[r2SCAN] near-interfacial V_O defect with one N atom added, a-HfO2 on a-In2O3, a-HfO2 side of interface 1, d = 1.0 Å (remark: one site in one model; one charge is only metastable; includes a wider rearrangement of the stack; the same calculation in HSE06 missed its lab check): +2/+1 trap level above the valence band edge of amorphous In2O3 = 1.29 eV